DFT results

formula & symmetry & theory & result \\
\hline
W2VS4Te2 & P3m1 & r2SCAN+D3(BJ) & DOS within ~0.2 eV of E$_F$ 0.169 states/eV per atom; spin polarization near E$_F$ -77.38 %; maximum local spin moment 0.813 μB \\
Sc3SbSe2Te4 & Pm & LDA & conduction-band effective mass 0.66 m₀ \\
BaAg$_2$HfSe$_4$ & #23 & PET-OMAD-S (machine-learned potential) & lowest optical phonon frequency at Γ (imaginary shown as negative) 23.90 cm⁻¹ \\
TaCdCu & #129 & PET-OMat-S (machine-learned potential) & cell volume per atom 17.1 Å³/atom \\